First-principles data

Within WC, CoNiSc2Zn2 (space group Pmna, orthorhombic) (remark: doubtful: it includes the strain energy of another functional's geometry) is found to have an energy relative to the Pmma order of -0.622 meV/atom.